At the DFT (PBEsol) level, Mg5Cu2O7 (C2/m) shows a mean distance d_avg of the 6 nearest atoms from the Cu site of 2.116 Å.
At the DFT (PBEsol) level, Cu2CeYSe4 (C2/m) shows a mean distance d_avg of the 6 nearest atoms from the Cu site of 2.745 Å.